DFT results

* Zr$_{4}$Hg$_{2}$C$_{3}$ in P-3m1, No. 164: r2SCAN shear modulus 68 GPa, Young's modulus 176 GPa
* Ni$_{5}$Pt$_{3}$ in P3m1, No. 156: PBEsol shear modulus 101 GPa, Young's modulus 266 GPa
* MgPt$_{3}$ in P6$_{3}$/mmc, No. 194: r2SCAN shear modulus 74 GPa, Young's modulus 197 GPa
* Sc$_{2}$TaPd$_{9}$ in P4/mmm, No. 123: r2SCAN shear modulus 86 GPa, Young's modulus 222 GPa
* AlAs in Pbam, No. 55: r2SCAN+rVV10 shear modulus 38 GPa, Young's modulus 97 GPa [experiment: AlAs (F-43m): shear modulus = 42.4 GPa, Young's modulus = 116 GPa]
* La$_{5}$Si$_{3}$O$_{13}$ in P6$_{3}$/m, No. 176: r2SCAN shear modulus 48 GPa, Young's modulus 128 GPa
* V2MnB2 in P4/mbm: r2SCAN shear modulus 233 GPa, Young's modulus 553 GPa
* LiGeO$_{2}$F in C2/m, No. 12: r2SCAN+rVV10 shear modulus 76 GPa, Young's modulus 189 GPa